When the Sc_Zr-Hᵢ complex in monoclinic zirconium(IV) oxide (defect charge +1, electron spin 1/2, point symmetry ~C1) is calculated with r²SCAN on HSE06 geometries (remark: a lower, rearranged state exists), the combined contribution of all hydrogen atoms to the net spin magnetisation is 0.00 electrons, the combined contribution of all oxygen atoms to the net spin magnetisation is 1.05 electrons, the combined contribution of all scandium atoms to the net spin magnetisation is -0.01 electrons and the combined contribution of all zirconium atoms to the net spin magnetisation is -0.04 electrons.